First-principles data

ScGe2SbSe4S [Cm, No. 8]
functional: HSE
remark: doubtful: the cell and its end members may not have kept one structure
energy of mixing ΔE_mix (reference states: ScGe2SbSe5 and ScGe2SbS5, both in space group Cm): -0.677 meV per atom